DFT results

BaSrCr2O8 (space group R-3) was studied in r2SCAN, where its B_0 equals 48 GPa.

ZrSnF6 (space group P2/c) was studied in r²SCAN+rVV10, where its B_0 equals 50 GPa.

V6CoRh (space group Pm-3) was studied in r2SCAN, where its B_0 equals 222 GPa.

Within r²SCAN+rVV10, C10H19NO (space group P2_1) is found to have a B_0 of 12 GPa.

NbNi9As2 (space group P4/mmm) was studied in r2SCAN, where its B_0 equals 202 GPa.

Within r2SCAN, PtZn2Al (space group P6_3/mmc) is found to have a B_0 of 137 GPa.

Within r2SCAN, Hf3CrAl3Ge2 (space group P-62m) is found to have a B_0 of 131 GPa.

Within r²SCAN+rVV10, cubic antiperovskite Sr3SiO (space group Pm-3m) is found to have a B_0 of 54 GPa.

K14Fe4O13 (space group P21/c) was studied in r²SCAN+U, where its B_0 equals 46 GPa.

PtSO4 (space group P42/m) was studied in r2SCAN, where its B_0 equals 37 GPa.

BiPtTeO6 (space group P-31c) was studied in r2SCAN, where its B_0 equals 139 GPa.

Within r²SCAN+rVV10, BiHfSe (space group P3m1) is found to have a B_0 of 33 GPa.

CuTi3Sn2(PO4)6 (space group P1) was studied in r²SCAN+U, where its B_0 equals 51 GPa.

Within r2SCAN, Ca2AgGa6 (space group C2/m) is found to have a B_0 of 61 GPa.

Within r2SCAN, Pd6Au2BP (space group R-3) is found to have a B_0 of 166 GPa.

SrSi (space group Pnma) was studied in r2SCAN, where its B_0 equals 48 GPa.

Y10Bi3Sb3 (space group P-62m) was studied in r²SCAN+rVV10, where its B_0 equals 68 GPa.

Within r2SCAN, PtAu2Zn7 (space group P3m1) is found to have a B_0 of 108 GPa.

Nb6MoFe (space group I4/mmm) was studied in r2SCAN, where its B_0 equals 185 GPa.

Ca2ZnF6 (space group P2_1/c) was studied in r2SCAN, where its B_0 equals 38 GPa.

Within r2SCAN, Pd5GaBi (space group P4/mmm) is found to have a B_0 of 140 GPa.

MgRhIr2 (space group Imm2) was studied in r2SCAN, where its B_0 equals 250 GPa.

Within r2SCAN, Fe4NiGe2 (space group R-3m) is found to have a B_0 of 153 GPa.

Ti(IO3)4 (space group P-1) was studied in r2SCAN, where its B_0 equals 27 GPa.